- sinoite (disilicon dinitride oxide), Si-site Sc, charge 0, spin 1/2, about C1 symmetry, nucleus: Sc with 1 O at 1.87 Å and 4 N at 1.98 to 2.86 Å, part of the defect, 2.19 Å from the atom with the most spin: HSE06 (remark: transition-metal guests' couplings missed their lab check) principal ⁴⁵Sc hyperfine value (smallest in size) -20.9 MHz, principal ⁴⁵Sc hyperfine value (middle in size) -22.2 MHz, principal ⁴⁵Sc hyperfine value (largest in size) -23.5 MHz, core-polarization part of the isotropic ⁴⁵Sc hyperfine coupling 1.30 MHz
- MgO (Fm-3m), Sc on Mg's site next to a vacancy of O, charge 0, spin 1/2, about C2v symmetry, nucleus: Sc with 5 O at 2.13 to 2.25 Å, part of the defect and with the most spin: HSE06 (remark: transition-metal guests' couplings missed their lab check; the orbital term is left out, and may be large) principal ⁴⁵Sc hyperfine value (smallest in size) -18.0 MHz, principal ⁴⁵Sc hyperfine value (middle in size) -18.6 MHz, principal ⁴⁵Sc hyperfine value (largest in size) -122 MHz, core-polarization part of the isotropic ⁴⁵Sc hyperfine coupling -117 MHz